First-principles data

formula	system	functional	remark	result
bare silicon (001) wafer surface, 2×1 reconstructed	reaction PH3(g) → PH2* + H* (dissociative adsorption) at the two atoms of one dimer (bare Ge and bare Ge), lateral cell area of 2.36 nm²	HSE06-D3(BJ)//r²SCAN+rVV10	not checked against measurements; the adsorbed state is at another site	pre-reaction adsorption energy, negative when bound -1.42 eV
amorphous SiO2 with an areal OH density of 4.1 groups/nm²	reaction O-H* + HfCl4 → O-HfCl3* + HCl (first ligand exchange), lateral cell area of 1.45 nm²	r²SCAN+rVV10	not checked against measurements; one patch of a glass that a learned potential made; the reference surface relaxed to a lower form	pre-reaction adsorption energy, negative when bound -1.25 eV; E_rxn (separated products vs. separated reactants) -0.57 eV; energy of the adsorbed products relative to the separated reactants, before desorption -0.95 eV; energy required to desorb the gaseous product 0.38 eV
Cl-covered Si(110)	reaction SiH3(g) + Cl* → SiH3Cl(g) (abstraction by a radical) at a surface Si atom, 1.25 nm² cell	RPBE//r²SCAN+rVV10	not checked against measurements; includes the strain of a crowded layer	pre-reaction adsorption energy, negative when bound 0.08 eV; E_rxn (separated products vs. separated reactants) -1.50 eV; energy of the adsorbed products relative to the separated reactants, before desorption -1.27 eV; energy required to desorb the gaseous product -0.23 eV
bare Ge(100), with buckled dimers (p(2×2))	etch step CH3F(g) → CH3 (on 1 Ge) + F (on 1 Ge) (CH3F breaking its C-F bond), 1.28 nm² cell	RPBE//r²SCAN+rVV10	not checked against measurements	binding energy of the reactant on the surface before reaction (negative if bound) 0.12 eV; ΔE from the separated reactants to the product -1.61 eV
(0001) face of beta-Si3N4 carrying 6.0 NH2 and 6.0 NH groups per square nanometer	etch step (*N)2(*NH)SiF + H2O(g) → (*N)2SiF(OH)···*NH2 (H2O adding across the Si-N back bond (to *NH); biaxially strained by +4%), 1.62 nm² slab model	rev-vdW-DF2//r²SCAN+rVV10	not checked against measurements	initial-state adsorption energy Ead (negative for binding) -0.40 eV; reaction energy ΔEr (product relative to isolated reactants) 0.47 eV
bare (110) facet of NiAl	etch step HCl(g) → Cl (on 1 Al and 2 Ni) + H (on 1 Al and 1 Ni) (HCl breaking its H-Cl bond), A = 0.92 nm² per surface cell	rev-vdW-DF2//r²SCAN+rVV10	not checked against measurements	binding energy of the reactant on the surface before reaction (negative if bound) -0.23 eV; ΔE from the separated reactants to the product -1.13 eV
otherwise H-terminated Si(001)-(2×1)	reaction Ge2H6(g) → GeH3* + GeH3* (dissociative adsorption; GeH3 goes to the Si atom and GeH3 to the C atom) at the two atoms of one dimer (bare Si and bare C), lateral cell area of 2.36 nm²	r²SCAN+rVV10	not checked against measurements	pre-reaction adsorption energy, negative when bound -0.38 eV; E(product, best site found) − E(separated reactants) -2.26 eV
fluorinated monoclinic HfO2(-111), with 18.3 F per nm²	ligand transfer F* + AlCl(CH3)2 → Cl* + AlF(CH3)2, which hands Cl to a top Hf atom (originally bonded to 5 F and 3 O), 1.31 nm² cell	r²SCAN+rVV10	not checked against measurements; the starting site has a lower form; the surface is metastable, as it has a lower form	binding energy of the reactant on the surface before reaction (negative if bound) -1.47 eV; ΔE from separated reactants to adsorbed products, prior to desorption -1.05 eV
amorphous Al2O3 (7.2 F nm⁻²)	ligand transfer F* + SnCl4 → Cl* + SnFCl3, which hands Cl to a top Al atom (originally bonded to 2 O and 2 F), A = 1.11 nm² per surface cell	r²SCAN+rVV10	not checked against measurements; one patch of a glass that a learned potential made; the surface is metastable, as it has a lower form	binding energy of the reactant on the surface before reaction (negative if bound) -0.74 eV; reaction energy at infinite separation of both reactants and products 0.56 eV; ΔE from separated reactants to adsorbed products, prior to desorption -0.68 eV; E_des(product) 1.24 eV